Calculated properties

Q: What does r2SCAN+rVV10 give for a shorted capacitor of polar (Pca21) HfO2 (001) between Ti-ended TiN(111) electrodes (8 cation planes thick, rock-salt TiN strained to fit the film, abrupt single-domain model, polarization counted from cubic fluorite, with 1/2 O added and 1/2 H added for each outermost cation at its top interface, polarized toward the top interface, at the interface that the polarization points toward) (remark: not checked against measurements)?
A: The surface density of contacts between the film's H and the electrode's Ti is 6.4 per nm², the length of the shortest contact between hydrogen in the film and titanium in the electrode is 1.79 Å, the average length of interfacial contacts between H atoms of the film and Ti atoms of the electrode is 1.92 Å, the surface density of contacts between the film's O and the electrode's Ti is 20.4 per nm², the length of the shortest contact between oxygen in the film and titanium in the electrode is 1.99 Å and the average length of interfacial contacts between O atoms of the film and Ti atoms of the electrode is 2.11 Å.